Calculated properties

According to r2SCAN, Ni-substituting Mo at the [001] symmetric tilt Σ5 (310) grain boundary in CsCl-type NiAl (replacing Ni at the most open boundary site, coverage of one solute atom per 0.78 nm²) (remark: not checked against measurements) has an E_seg relative to a substitutional site in bulk NiAl (negative if bound) of -1.26 eV.